## gaseous RhBr(CO)3, name: bromotricarbonylrhodium
ωB97X-D3(BJ) results
distance between Rh and Br: 2.442 Å
shortest central atom–ligand distance d(Rh–C): 1.871 Å
center-to-ligand d_max(Rh–C): 1.946 Å
minimum Br-Rh-C angle: 86 °
largest bromine–rhodium–carbon bond angle: 180 °
θ_min(C–Rh–C): 94 °

## gaseous RhBr(CO)2, name: bromodicarbonylrhodium
ωB97X-D3(BJ) results
distance between Rh and Br: 2.373 Å
shortest central atom–ligand distance d(Rh–C): 1.806 Å
center-to-ligand d_max(Rh–C): 1.878 Å
minimum Br-Rh-C angle: 98 °
largest bromine–rhodium–carbon bond angle: 173 °
angle subtended at Rh by two C atoms: 90 °